First-principles data

Compound; Symmetry; Theory; Remark; Energy of mixing from VMoNi4 and VMoCo4 in the C2/m structure [meV/atom]
CoMoNi3V; C2; WC; doubtful: it includes the strain energy of another functional's geometry; 4.451